{"formula": "the aqueous conversion of [Sn(C2H9N2)(OH)(H2O)3]²⁺ (roughly square pyramidal, singlet, ligand bound by 1 amine N, protonated at amine N) to [Sn(C2H9N2)(OH)(H2O)2]²⁺ (seesaw, singlet, ligand bound by 1 amine N, protonated at amine N)", "case": "balanced by liquid water; ligand, in any protonation state: ethylenediamine", "xc": "r2SCAN-D4/SMD//B3LYP-D4 with no outer waters", "remark": "not checked against measurements", "standard Gibbs energy difference (products − reactants) at 25 °C [kJ mol⁻¹]": -6.8}
{"formula": "wurtzite AlN with Sr on 8.33% of the cation sites and Zr on 8.33% of the cation sites", "case": "stress-free, one quasi-random Al40Sr4Zr4N48 cell, uniform polarization reversal through the layered hexagonal structure", "xc": "DFT (LDA)", "remark": "the same calculation in r2SCAN+rVV10 missed its lab check; real films switch at far lower fields", "intrinsic coercive field from the maximum slope of the switching path, forward [MV/cm]": 30.4, "intrinsic coercive field from the maximum slope of the switching path, backward [MV/cm]": 24.5}
{"formula": "single layer of WSe2", "case": "one impact of a neutral 35 eV Ar atom, perpendicular impact, aimed 0.51 Å laterally from a surface Se at the very top and 1.48 Å from a W atom 1.7 Å beneath the top, 0 K slab, at the instant of greatest force on the projectile", "xc": "RPBE on r2SCAN geometries", "remark": "not checked against measurements; one trajectory, not a mean", "PE vs. resting slab + distant projectile [eV]": 21.95}
{"formula": "gaseous Al(C5Me5)Me2", "case": "name: dimethyl(pentamethylcyclopentadienyl)aluminium", "xc": "G0W0@ωB97X-D3(BJ)//ωB97X-D3(BJ)", "remark": "not checked against measurements", "binding energy of occupied level 14 counted down from the HOMO, degenerate levels counted once [eV]": 15.4, "binding energy of occupied level 15 counted down from the HOMO, degenerate levels counted once [eV]": 15.6, "binding energy of occupied level 16 counted down from the HOMO, degenerate levels counted once [eV]": 17.0, "binding energy of occupied level 17 counted down from the HOMO, degenerate levels counted once [eV]": 20.1, "binding energy of occupied level 18 counted down from the HOMO, degenerate levels counted once [eV]": 21.1, "binding energy of occupied level 19 counted down from the HOMO, degenerate levels counted once [eV]": 22.8}